Simulation summary

Task: estimate the r2SCAN+D3(BJ) result for Ga2InSe3 (space group C2/m, no. 12) (using the InGa2Te3 cell parameters).
Answer: calculated minimum direct band gap 0.935 eV

Task: estimate the HSE06 result for Fe2Sr2NaN3 (space group C2/c, no. 15) (-1.5% uniaxial strain parallel to [100]).
Answer: calculated minimum direct band gap 1.782 eV and largest single-site spin moment (m_max) 3.067 Bohr magnetons

Task: estimate the HSE06 result for AcLi3Sb2 (space group P-3m1, no. 164).
Answer: calculated minimum direct band gap 1.214 eV and hole effective mass (harmonic mean over directions) 0.283 m0

Task: estimate the HSE12s result for Pb3Zn3S2Se4 (space group P-3m1) (remark: doubtful: the gap is so narrow that the bands may be crossed or inverted).
Answer: calculated minimum direct band gap 0.981 eV

Task: estimate the HSE06 result for Al4In3AsP6 (space group R3m, no. 160).
Answer: calculated minimum direct band gap 1.671 eV

Q: What does PBEsol0 give for C2N2Te (space group Cmce)?
A: The calculated minimum direct band gap is 4.972 eV and the median energy of optical excitations is 9.087 eV.

Task: estimate the CAM-B3LYP result for In2AgF7 (space group R-3m, no. 166).
Answer: calculated minimum direct band gap 5.822 eV

Task: estimate the GW (G0W0@HSE06) result for WSnO5 (space group C2, no. 5) (+3% uniaxial strain parallel to [010]).
Answer: calculated minimum direct band gap 4.624 eV

Q: What does HSE06 give for Ga4C3 (space group R-3m, no. 166)?
A: The calculated minimum direct band gap is 2.138 eV.

Q: What does GAM give for anti-ReO3 Cu3N (applied [001]–[110] shear of +1.8%)?
A: The calculated minimum direct band gap is 1.351 eV.
Measurements on Cu3N (Pm-3m) find a smallest direct gap of 1.79 eV (direct Tauc gap, N-rich film sputtered in pure N2 at 3.5 Pa, surface oxidised, transmission).

Q: What does N12-SX give for Ga4Al2As3Sb3 (space group P3m1) (+1.5% biaxial strain in the (0001) plane)?
A: The calculated minimum direct band gap is 0.310 eV.

Q: What does HSE06 give for TaLuO4 (space group Cmc21, no. 36)?
A: The calculated minimum direct band gap is 5.351 eV.

Q: What does r2SCAN give for Al2Ga3In2P7 (space group R3m, no. 160) (+1.5% uniaxial strain parallel to [1-100])?
A: The calculated minimum direct band gap is 1.391 eV.

Task: estimate the r2SCAN+D3(BJ) result for HfS2 (space group P-3m1, no. 164) (using the HfSe2 cell parameters).
Answer: calculated minimum direct band gap 2.308 eV

Q: What does DD-PBE0 give for NbSr3N3 (space group Cmcm, no. 63)?
A: The calculated minimum direct band gap is 1.789 eV.

Q: What does HSE06 give for Ge3SeTe2 (space group P3m1, no. 156)?
A: The calculated minimum direct band gap is 1.040 eV.